Nb11Fe (Immm, #71) was studied in r2SCAN (remark: without LO-TO splitting), where its highest optical phonon frequency at Γ equals 239 1/cm.
Within PBEsol, NbW2 (C2/m, #12) (remark: without LO-TO splitting) is found to have a highest optical phonon frequency at Γ of 265 1/cm.
ScAl2N3 (P-6m2, #187) ([1-100] axis strained uniaxially by +1.5%) was studied in PBEsol (remark: without LO-TO splitting), where its highest optical phonon frequency at Γ equals 774 1/cm.
Within PET-OMat-S (machine-learned potential), Mo2Co (I4/mcm, #140) (remark: without LO-TO splitting) is found to have a highest optical phonon frequency at Γ of 341 1/cm.
Cu2HgSiS2Se2 (Fmm2) was studied in r2SCAN (remark: without LO-TO splitting), where its highest optical phonon frequency at Γ equals 465 1/cm.
NiAs-type ScTe ([1-100] axis strained uniaxially by +1%) was studied in HSE06 (remark: without LO-TO splitting), where its highest optical phonon frequency at Γ equals 211 1/cm.
Within r2SCAN, Pd5Al (C2/m, #12) (at the lattice parameters of Pd5Sn) (remark: without LO-TO splitting) is found to have a highest optical phonon frequency at Γ of 199 1/cm.
Ga7NAs6 (R3m) was studied in PET-OMat-S (machine-learned potential) (remark: without LO-TO splitting), where its highest optical phonon frequency at Γ equals 550 1/cm.